Computed values

When K₂CuAlF₆ (space group I4/mmm, no. 139) is calculated with r²SCAN, the net moment is 0.0 μB per atom.

When LaBi2O4Cl (space group P4/mmm) is calculated with r2SCAN+rVV10 (remark: without LO-TO splitting), the top optical phonon is 522 cm⁻¹.

We ran G0W0 with spin-orbit coupling on Pb(BF₄)F (space group Cm, no. 8) and found that its calculated band gap is 7.3 eV.

When RhAsO₄ (space group I4₁md, no. 109) is calculated with r²SCAN, the net moment is 0.0 μB per atom.

When BiIn₂Se₃I (space group R3m, no. 160) is calculated with HSE, the calculated least direct gap is 1.39 eV.

We ran a learned potential, harmonic, on a structure that the potential relaxed and DFT didn't on LiCoAs (space group Pnma, no. 62) (element: Li) and found that its lowest optical phonon at Γ (negative if imaginary) by a learned potential is 91 cm⁻¹, its highest phonon at Γ without the LO shift by a learned potential is 390 cm⁻¹, its lowest phonon among the waves that double the cell (negative if imaginary) by a learned potential is 69 cm⁻¹, its most imaginary phonon (negative, or 0 if there is none) by a learned potential is 0 cm⁻¹, its top of the phonon spectrum by a learned potential is 392 cm⁻¹ and its mean phonon frequency by a learned potential is 241 cm⁻¹.

We ran r2SCAN+rVV10 on Cs2NbBr6 (space group Fm-3m) and found that its calculated band gap is 0.3 eV.

We ran at 0 K, r2SCAN on NaBiTi2O6 (space group R3) and found that its largest clamped Pockels coefficient r is 26.04 pm/V, its clamped n³r in the best direction is 383.5 pm/V and its largest clamped n³r over the permittivity along the field is 12.07 pm/V.

We ran r²SCAN on CaTl₂ (space group P6₃/mmc, no. 194) and found that its energy of formation is -0.4 eV per atom.

We ran r²SCAN on NaTi₂Ni₃Bi₃ (space group Imm2, no. 44) and found that its volume is 19 Å³ per atom.

When alpha-lead tin tetrafluoride (space group P4/nmm, no. 129) is calculated with the Bethe-Salpeter equation (on r2SCAN's bands), the binding energy of the lowest singlet exciton by the Bethe-Salpeter equation is 0.658 eV, the height of the first bright exciton above the lowest singlet is 0.000 meV, the total oscillator strength of the first bright exciton is 6.81 per nm³, the best-polarised oscillator strength of the first bright exciton is 10.2 per nm³ and the height of the lowest singlet exciton above the lowest triplet is 555.2 meV.

We ran r²SCAN on BaIr₂Al₉ (space group P6/mmm, no. 191) and found that its density is 5.45 g/cm³, its energy above competing phases is -33 meV/atom, its cohesive energy is 4.68 eV/atom and its states at Fermi level is 0.13 per eV per atom.

We ran r²SCAN on K₃(NO₂)₂I (space group Cm, no. 8) and found that its volume is 23 Å³ per atom.

We ran r2SCAN, from the elastic constants on Ba₄GeTe₂ (space group I4̄2d, no. 122) and found that its longitudinal sound speed of a polycrystal is 3.05 km/s, its shear sound speed of a polycrystal is 1.76 km/s and its Debye temperature from the elastic constants is 169 K.

We ran r2SCAN+rVV10 on Pb3TeSe2 (space group P-3m1) and found that its energy of formation is -0.6 eV per atom.

We ran r²SCAN on BaCaNi4P4 (space group P4/mmm) and found that its net moment is 0.0 μB per atom.